Au5Zn4Al (space group P4/mmm) by r2SCAN → formation energy -0.24 eV per atom